DFT results

compound, space group, functional, remark, energy relative to the composition-weighted average of Zn2Ga3AlO8 and Mg2Ga3AlO8 in their R-3m forms [meV per atom]
AlGa3MgO8Zn, "R3m, No. 160", BLYP, doubtful: it includes the strain energy of another functional's geometry, -2.801